m-HfO2, pair made of substitutional Ca on the Hf site and substitutional S on the O site, charge -1, spin 1/2, on the O site with 3 Hf at a mean 2.08 Å, about C1 symmetry, nucleus: Hf with 6 O at 2.03 to 2.20 Å and 1 S at 2.47 Å, 2.47 Å from the atom with the most spin / DD-PBE0 on HSE06 geometries (remark: this charge is never the stable one; the isotropic part lacks core polarization) / A_iso(¹⁷⁷Hf): -13.3 MHz / ¹⁷⁷Hf anisotropic hyperfine parameter b (A∥ = a + 2b): -0.72 MHz